DFT results

4H-carborundum in P63mc, no. 186, nickel substituting for carbon, 4H phase, k-type C position, uncharged, defect conc. 1E20/cm3, directional avg. / PBEsol (partly with r²SCAN force constants) + T-matrix and Boltzmann transport (remark: the same calculation in r2SCAN missed its lab check; from a small supercell, whose images affect the defect strongly) / lattice thermal conductivity at 200 K: 162 W/(m K) / lattice thermal conductivity at 400 K: 89.2 W/(m K) / lattice thermal conductivity at 600 K: 65.6 W/(m K)